compound	symmetry	functional	lowest zone-center optical phonon frequency (negative if imaginary) [cm⁻¹]
orthorhombic HfTi₂VSi₄	#47	PET-OMAD-S (machine-learned potential)	-88.11